Crystal & System & Method & Remark & IR intensity per cell with the field normal to the surface [km/mol] \\
\hline
(2×1) reconstruction of clean Si(001) & band of the Si-As stretch of AsH2 bonded to Si (mixed with the motion of the slab's own bonds; one mode per cell) at the reacting site after the step AsH3(g) → AsH2* + H* (at the two atoms of one dimer (bare Si and bare Ge)), simulation cell of 2.4 nm² & DFT-PBEsol & not checked against measurements; the product may have lower forms; less sure, as it couples to atoms that were held & 1.2 \\